DFT results

orthorhombic Ga₂GeO₅ [Pnnm, #58] was studied in HSE06 hybrid DFT, where its median optical excitation energy equals 12.26 eV.
rhombohedral HgGe₂S₂ [R-3m, #166] was studied in r2SCAN meta-GGA, where its cell parameter a equals 3.600 Å, its lattice constant c equals 32.32 Å, its mass density equals 5.630 g/cc, its nearest-neighbor distance averaged over all atoms equals 2.656 Å and its closest atom–atom distance equals 2.420 Å.
The (110) surface of tetragonal Sc₄Ru₃Si (scandium ruthenium silicide) [P4/mmm, #123] (11.4 Å thick) was studied in SG4 (remark: doubtful: it includes the strain energy of another functional's geometry), where its specific surface energy equals 2.0 J/m².
triclinic CrGe₂F₆ [P-1, #2] was studied in LDA+U, where its largest local spin magnetic moment μ_spin equals 3.816 μB.
Within PBEsol+D3(BJ), N substituting for O in rhombohedral H₃OBr [R3m, #160] (1 in every 9 substituted) is found to have a total spin moment ms of the cell of 0.999 μB.
The (010) surface of orthorhombic CsKC₂ (cesium potassium carbide) [Pnma, #62] (14.6 Å thick) was studied in HSE06 hybrid DFT, where its conduction band minimum below the vacuum level equals 0.7 eV.
tetragonal intermetallic ZrTi₄Fe₅ [P4/mmm, #123] was studied in HSE06 hybrid DFT (remark: doubtful: it includes the strain energy of another functional's geometry), where its E_form equals 0.1 eV atom⁻¹.
The (010) surface of monoclinic HgGa₂Se₂ (mercury gallium selenide) [C2/m, #12] (7.5 Å thick) was studied in HSE06 hybrid DFT (remark: doubtful: it includes the strain energy of another functional's geometry), where its specific surface energy equals 0.5 J/m².
RbMgIrCl6 [P312] was studied in SevenNet-l3i5 (machine-learned potential), where its lowest ω_opt(Γ) (< 0 if imaginary) equals 55.39 cm-1.
GaAl4BN6 [P3] was studied in GAM, where its calculated maximum gap around the Fermi energy equals 3.898 eV and its calculated gap between the highest occupied and lowest unoccupied levels equals 3.898 eV.
Se substituting for O in alpha-PbO2-type GeO₂ (1 in every 16 substituted) was studied in MACE-MPA-0 (machine-learned potential), where its energy of substitution equals 6.0 eV.
Cd substituting for Al in AuAl [Cmcm] (1 in 12) was studied in r2SCAN meta-GGA, where its DOS near EF (about ±0.4 eV) equals 0.250 states/eV per atom.